Computed values

| Crystal | Symmetry | Case | Functional | Result | experiment |
|---|---|---|---|---|---|
| caesium hexachlorotantalate | C2/c, No. 15 | - | r²SCAN | enthalpy of formation -1.86 eV per atom | CsTaCl6 (phase not stated): formation enthalpy = -1410 kJ/mol (single crystal, 298 K) |
| RbNiWCl6 | P312, No. 149 | - | r²SCAN+U+rVV10 | ρ_calc 3.57 g/cm^3; energy relative to the most stable decomposition products 21 meV per atom | - |
| Sc4OsC5 | Pmmm | - | r²SCAN | mean atomic volume 12.2 Å^3/atom | - |
| HoAg2Si2 | I4/mmm, No. 139 | - | r²SCAN | mean atomic volume 18.2 Å^3/atom | - |
| LiAuO2 | I4122, No. 98 | - | GGA-PBE | enthalpy of formation -0.92 eV per atom | - |
| Cs2MnPdCl6 | R-3m, No. 166 | transition: Néel | r²SCAN linear response, Monte Carlo | Néel temperature from linear-response theory 426 K | - |
| Au2Sc3F15 | P-1, No. 2 | - | r²SCAN+rVV10 | mean atomic volume 17.6 Å^3/atom | - |
| YNp2CN2 | P4/nmm, No. 129 | - | r²SCAN | mean atomic volume 15.4 Å^3/atom | - |
| ScPdAs | P-62m, No. 189 | - | r²SCAN | energy relative to the most stable decomposition products 12 meV per atom; Fermi-level density of states 0.13 per eV per atom | - |
| dirubidium peroxide | P63/mmc, No. 194 | no spin | r²SCAN | mean atomic volume 20.6 Å^3/atom | - |
| Ni3Fe2O6 | C2/m, No. 12 | - | r²SCAN+U | calculated smallest valence-to-conduction band separation at the same k-point 2.06 eV | - |
| Fe2Cr2O5F3 | Amm2, No. 38 | double counting: following, kelvin: 600 | PBEsol+DMFT at 600 K | share of the density of states projected onto magnetic ions at the poorer edge of that gap 0.0 % | - |
| SrSO4 | Cmcm | - | HSE | magnetic moment 0.00 μB per atom | - |
| Rb2NiP2 | Cmcm, No. 63 | - | r²SCAN+rVV10 | calculated energy gap 0.70 eV | - |
| Pb4SeBr6 | Imm2 | - | HSE | calculated energy gap 2.76 eV | optical gap = 1.6 eV (single crystal, 298 K, approximate value, reflectance) |
| Y2O2S | Amm2 | - | HSE | calculated smallest valence-to-conduction band separation at the same k-point 4.16 eV | - |
| KAgCl2 | R-3m | - | r²SCAN+rVV10 | enthalpy of formation -1.45 eV per atom | - |
| Fe6GaAl | P4/mmm, No. 123 | - | GGA-PBE | ρ_calc 7.35 g/cm^3; energy relative to the most stable decomposition products 0 meV per atom; cohesive energy of the solid 4.60 eV per atom; Fermi-level density of states 0.39 per eV per atom | - |
| Cr2VMoO8 | C2, No. 5 | - | r²SCAN+U | ρ_calc 5.11 g/cm^3; energy relative to the most stable decomposition products 26 meV per atom | - |
| BaFeRhAs2 | I-4m2, No. 119 | - | r²SCAN | mean atomic volume 21.4 Å^3/atom | - |
| CaTi(BO3)2 | R-3, No. 148 | - | r²SCAN+rVV10 | mean atomic volume 10.3 Å^3/atom | - |
| N3S4Br | P21/m, No. 11 | - | r²SCAN+D4 | mean atomic volume 23.0 Å^3/atom | - |
| zirconium cobalt trihydride | Cmcm, No. 63 | - | r²SCAN+rVV10 | calculated energy gap 0.00 eV | - |
| Na2TaWO6 | I4/mmm, No. 139 | - | r²SCAN | ρ_calc 7.04 g/cm^3; energy relative to the most stable decomposition products 27 meV per atom; cohesive energy of the solid 6.08 eV per atom; Fermi-level density of states 0.16 per eV per atom | - |
| LiMg2InTe4 | I-4, No. 82 | - | HSEsol | magnetic moment 0.00 μB per atom | - |
| MgCo2Ni2Ga3 | P4/nmm | - | r²SCAN | ρ_calc 8.00 g/cm^3; cohesive energy of the solid 3.86 eV per atom; Fermi-level density of states 0.37 per eV per atom | - |
| B3O3S | P-1, No. 2 | - | r²SCAN+rVV10 | calculated energy gap 2.60 eV | - |
| GaAlTe3 | C2/m, No. 12 | - | r²SCAN+rVV10 | enthalpy of formation -0.37 eV per atom | - |
| GdPdAuIn | R-3m, No. 166 | - | r²SCAN | enthalpy of formation -0.77 eV per atom | - |
| Ba2AgFeO5 | P4/mmm, No. 123 | - | r²SCAN | magnetic moment 0.00 μB per atom | - |
| CuF3 | P6/mmm | - | r²SCAN | maximum on-site magnetic moment 1.13 Bohr magnetons; net magnetization 0.00 T; energy of the lowest non-ferromagnetic order relative to the ferromagnetic state -272 meV per magnetic atom | - |
| Rb2MnGeCl6 | Fm-3m, No. 225 | - | r²SCAN | maximum on-site magnetic moment 4.38 Bohr magnetons; net magnetization 0.00 T; energy of the lowest non-ferromagnetic order relative to the ferromagnetic state -12 meV per magnetic atom | - |